Calculated properties

- bare Ru(0001), reaction Hf(MeCp)2Me(OMe) → C14H19HfO* + H* (by C-H scission; Hf(MeCp)2Me(OMe) = methoxo(methyl)bis(methylcyclopentadienyl)hafnium) at a full inhibitor layer of (dimethylamino)trimethylsilane (bound by SiMe3(NMe2) → SiC5H14N* + ½ H2; 1.9 per nm²), 1.57 nm² cell: r2SCAN+rVV10 (remark: an unconfirmed saddle; the inhibitors move aside, over an unknown barrier) Bader net atomic charge of the reacting Ru at the saddle point 0.09 e, Bader net atomic charge of the reacting C at the saddle point -0.26 e, Bader net atomic charge of the reacting H at the saddle point -0.02 e